First-principles data

BEEF-vdW gives magnesium metastannate (P2₁/m) (-2.4% strain along the [010] axis, no transverse cell relaxation) a calculated Eg^dir of 2.409 eV.
r2SCAN+D3(BJ) predicts that thorium nitride bromide (P4/nmm) (-1.5% biaxial (001) strain at constant perpendicular cell length) has an E(ε) − E(0) of 7.384 meV per atom and a mean in-plane stress σ∥ (positive = tensile) of -3.832 GPa.
r2SCAN+D3(BJ)-ATM+SOC predicts that SrCaAu₂Zn₂ (P3̄m1) has an atomic volume of 22.8 Å³ per atom.
MACE-MPA-0 (machine-learned potential) predicts that YPd₂Al₃ (P6/mmm) has an enthalpy of formation of -0.87 eV/atom.
r2SCAN+D3(BJ) gives β-InSe (P63/mmc) (-1% uniaxial strain along [1-100]) an atomic volume of 29.5 Å³ per atom.
GGA-PBEsol gives Ba₂SrIn (P4/mmm) (remark: without LO-TO splitting) a highest-frequency Γ mode without LO–TO splitting of 93 cm^-1.
r²SCAN predicts that ordered MgSe₀.₂Te₀.₈ (I4̄m2) has a static relative permittivity of 7.2.
BLYP predicts that ordered Sc₀.₅In₀.₅N (C2/m) has a CBM effective mass of 0.45 mₑ.
GGA-PBEsol predicts that TaNb₂Mo₅ (I4/mmm) (-1.5% biaxial (001) strain at constant perpendicular cell length) has a lowest optical-branch frequency at the BZ center (negative for an imaginary mode) of 139.0 cm^-1.
r²SCAN predicts that CuGa₄AlTe₈ (P4̄2m) (remark: without LO-TO splitting) has a highest-frequency Γ mode without LO–TO splitting of 315 cm^-1.
GGA-PBEsol gives Mg₂Zn₃SSe₄ (R3m) ((101̄0) in-plane biaxial strain of -0.8%) (remark: without LO-TO splitting) a highest-frequency Γ mode without LO–TO splitting of 337 cm^-1.
PET-MAD-S 1.6 (machine-learned potential) gives Al₃PAs₂ (I4̄m2) a compression modulus of 71 GPa.